DFT results

Calculations on a Ga atom (neighbours O at 1.86, 1.91, 1.91 and 1.92 Å; nearest metal Ga at 2.82 Å; 1.78 Å from the defect) at an O vacancy with one H 2.9 Å away (charge 0; as H on metal; the missing O was bonded to 3 Ga; the metals nearest to the vacant site are Ga at 1.4 Å, Ga at 1.8 Å, Ga at 2.6 Å, Ga at 3.4 Å and Ga at 3.5 Å) in Ga2O3 in the amorphous state with HSE06 on r²SCAN geometries (remark: a learned potential made the glass; this form is never the stable one in HSE06) yield an integrated s spin density within the atom's PAW sphere of 0.019 electrons, a p-orbital spin population in the atom's PAW sphere of 0.036 electrons and a d component of the site-projected spin magnetisation (PAW sphere) of 0.021 electrons.

With HSE06 on r²SCAN geometries, we obtain for an H atom (neighbours In at 1.80 Å (which has 4 O), Zn at 1.85 Å (3 O); nearest O at 2.80 and 2.81 Å) at an O vacancy holding one H (charge 0; as H on metal; the missing O was bonded to 2 In and 1 Zn; nearest metals Zn at 1.8 Å, In at 1.8 Å, In at 3.3 Å, Ga at 3.5 Å and In at 3.5 Å) in amorphous In-Ga-Zn oxide (In:Ga:Zn = 4:2:3) (remark: a learned potential made the glass; it may ionize in a larger cell; this form is never the stable one in HSE06) an integrated s spin density within the atom's PAW sphere of 0.004 electrons.

With LAK on r²SCAN geometries, we obtain for an O atom (neighbours Ga at 1.82 Å (which has 4 O), In at 2.15 Å (4 O), Zn at 2.16 Å (5 O), Zn at 2.28 Å (4 O); 2.67 Å from the defect) at an O vacancy with one H 2.8 Å away (charge 0; as H on metal; the missing O was bonded to 1 In, 1 Ga and 2 Zn; the metals nearest to the vacant site are Ga at 2.0 Å, In at 2.0 Å, Zn at 2.2 Å, Zn at 2.5 Å and In at 3.6 Å) in amorphous In-Ga-Zn-O (In:Ga:Zn = 3:2:1) (remark: a learned potential made the glass; it may ionize in a larger cell; this form is never the stable one in HSE06) an integrated s spin density within the atom's PAW sphere of 0.004 electrons and a p-orbital spin population in the atom's PAW sphere of 0.041 electrons.

Calculations on an O atom (neighbours Zn at 2.02 Å (which has 4 O), In at 2.15 Å (4 O), In at 2.27 Å (6 O), In at 2.32 Å (3 O); 4.35 Å from the defect) at an O vacancy holding one H (charge 0; as H on metal; the missing O was bonded to 3 In and 1 Zn; nearest metals Zn at 1.8 Å, In at 2.2 Å, In at 2.4 Å, In at 2.4 Å and Ga at 3.7 Å) in InGaZnO4 in the amorphous state with r2SCAN meta-GGA (remark: a learned potential made the glass; it may ionize in a larger cell; this form is never the stable one in HSE06) yield an integrated s spin density within the atom's PAW sphere of 0.009 electrons and a p-orbital spin population in the atom's PAW sphere of 0.042 electrons.

With LAK on r²SCAN geometries, we obtain for an O atom (neighbours In at 2.05 Å (which has 3 O), In at 2.08 Å (5 O), In at 2.12 Å (5 O); 2.66 Å from the defect) at an O vacancy holding one H (charge 0; as H on metal; the missing O was bonded to 3 In and 1 Ga; nearest metals Ga at 1.8 Å, In at 2.3 Å, In at 2.5 Å, In at 2.8 Å and In at 3.5 Å) in amorphous In-Ga-Zn-O (In:Ga:Zn = 10:1:1) (remark: a learned potential made the glass; it may ionize in a larger cell; this form is never the stable one in HSE06) an integrated s spin density within the atom's PAW sphere of 0.007 electrons and a p-orbital spin population in the atom's PAW sphere of 0.074 electrons.

With r2SCAN meta-GGA, we obtain for an O atom (neighbours Ga at 1.85 Å (which has 4 O), In at 2.13 Å (3 O), In at 2.14 Å (5 O); 3.47 Å from the defect) at an O vacancy holding one H (charge 0; as H on metal; the missing O was bonded to 2 In and 1 Ga; nearest metals Ga at 1.8 Å, In at 2.4 Å, In at 2.5 Å, Ga at 3.1 Å and Zn at 3.2 Å) in amorphous In-Ga-Zn-O (In:Ga:Zn = 3:1:2) (remark: a learned potential made the glass; it may ionize in a larger cell; this form is never the stable one in HSE06) an integrated s spin density within the atom's PAW sphere of 0.011 electrons and a p-orbital spin population in the atom's PAW sphere of 0.046 electrons.

With LAK on r²SCAN geometries, we obtain for a Ga atom (neighbours O at 1.79, 1.87 and 1.94 Å; nearest metal Ga at 3.01 Å; 1.7 Å from the defect) at an O vacancy (charge +1; the missing O was bonded to 3 Ga; nearest metals Ga at 1.5 Å, Ga at 1.7 Å, Ga at 3.0 Å, Ga at 3.2 Å and Ga at 3.6 Å) in amorphous Ga-Zn oxide (Ga:Zn = 5:1) (remark: a learned potential made the glass; this form is never the stable one in HSE06) an integrated s spin density within the atom's PAW sphere of 0.039 electrons, a p-orbital spin population in the atom's PAW sphere of 0.060 electrons and a d component of the site-projected spin magnetisation (PAW sphere) of 0.016 electrons.

With r2SCAN meta-GGA, we obtain for an In atom (neighbours O at 2.15, 2.21, 2.21, 2.25, 2.28 and 2.32 Å; nearest metal Zn at 3.23 Å; 6.36 Å from the defect) at an O vacancy holding one H (charge 0; as H on metal; the missing O was bonded to 4 In; nearest metals In at 1.8 Å, In at 2.4 Å, In at 2.7 Å, In at 2.7 Å and Zn at 3.4 Å) in amorphous indium zinc oxide with an atomic In:Zn ratio of 5:1 (remark: a learned potential made the glass; it may ionize in a larger cell; this form is never the stable one in HSE06) an integrated s spin density within the atom's PAW sphere of 0.002 electrons, a p-orbital spin population in the atom's PAW sphere of 0.001 electrons and a d component of the site-projected spin magnetisation (PAW sphere) of 0.000 electrons.

Calculations on a Zn atom (neighbours O at 1.88, 1.90 and 1.96 Å; nearest metal Zn at 2.58 Å; 2.14 Å from the defect) with the most spin in its sphere at an O vacancy holding one H (charge 0; as H on metal; the missing O was bonded to 1 In and 3 Zn; nearest metals Zn at 1.6 Å, In at 2.1 Å, Zn at 2.1 Å, Zn at 2.1 Å and Zn at 3.1 Å) in amorphous In-Zn oxide (In:Zn = 1:3) with LAK on r²SCAN geometries (remark: a learned potential made the glass; it may ionize in a larger cell; this form is never the stable one in HSE06) yield an integrated s spin density within the atom's PAW sphere of 0.034 electrons, a p-orbital spin population in the atom's PAW sphere of 0.052 electrons and a d component of the site-projected spin magnetisation (PAW sphere) of 0.008 electrons.

With LAK on r²SCAN geometries, we obtain for an H atom (neighbours Ga at 1.64 Å (which has 4 O), In at 2.14 Å (5 O); nearest O at 2.49 and 2.56 Å) at an O vacancy with one H 3.2 Å away (charge 0; as H on metal; the missing O was bonded to 1 In and 2 Ga; the metals nearest to the vacant site are In at 1.6 Å, Ga at 2.0 Å, Ga at 2.7 Å, Ga at 3.5 Å and In at 3.7 Å) in amorphous indium gallium oxide with an atomic In:Ga ratio of 1:1 (remark: a learned potential made the glass; this form is never the stable one in HSE06) an integrated s spin density within the atom's PAW sphere of 0.004 electrons.

With r2SCAN meta-GGA, we obtain for a Ga atom (neighbours O at 1.84, 1.84, 1.85 and 1.85 Å; nearest metal Zn at 2.89 Å; 4.41 Å from the defect) at an O vacancy holding one H (charge 0; as H on metal; the missing O was bonded to 1 Ga and 3 Zn; nearest metals Zn at 1.7 Å, Zn at 2.0 Å, Ga at 2.2 Å, Zn at 2.7 Å and Zn at 3.0 Å) in amorphous gallium zinc oxide with an atomic Ga:Zn ratio of 1:1 (remark: a learned potential made the glass; it may ionize in a larger cell; this form is never the stable one in HSE06) an integrated s spin density within the atom's PAW sphere of 0.004 electrons, a p-orbital spin population in the atom's PAW sphere of 0.002 electrons and a d component of the site-projected spin magnetisation (PAW sphere) of 0.001 electrons.

With HSE06 on r²SCAN geometries, we obtain for a Ga atom (neighbours O at 1.83, 1.85, 1.88 and 1.93 Å; nearest metal Zn at 2.92 Å; 3.78 Å from the defect) at an O vacancy (charge +1; the missing O was bonded to 3 Ga; nearest metals Ga at 1.6 Å, Ga at 2.1 Å, Ga at 2.2 Å, Ga at 3.1 Å and Zn at 3.3 Å) in amorphous Ga-Zn oxide (Ga:Zn = 2:1) (remark: a learned potential made the glass; this form is never the stable one in HSE06) an integrated s spin density within the atom's PAW sphere of 0.002 electrons, a p-orbital spin population in the atom's PAW sphere of 0.004 electrons and a d component of the site-projected spin magnetisation (PAW sphere) of 0.001 electrons.